According to DD-r²SCANH with spin-orbit coupling, sodium aurate [C2/m] has a calculated energy gap of 3.79 eV.
At the HSE06 level, SrSnF4 [P4/nmm] shows a calculated energy gap of 4.28 eV.